| Formula | Case | Functional | Remark | Initial-state ΔBE(O 1s) vs. the O mean in the defect-free film [eV] | Initial-state oxygen 1s core-electron binding energy minus that of the same atom without the defect [eV] |
|---|---|---|---|---|---|
| low-density non-crystalline InGaZnO4 (mass density 4.75 g/cm³) | O atom (bonded to 1 In, 1 Ga and 1 Zn; 1.68 Å from the defect) at interstitial H (charge +1; as a hydroxyl; nearest metals In at 2.5 Å, In at 2.5 Å, Zn at 2.6 Å, In at 2.7 Å and In at 2.7 Å) | r²SCAN | not checked against measurements; a learned potential made the glass; without the cell's charged background, about 0.2 eV higher per unit of positive charge; with the core hole its sign may differ | 0.38 | 0.62 |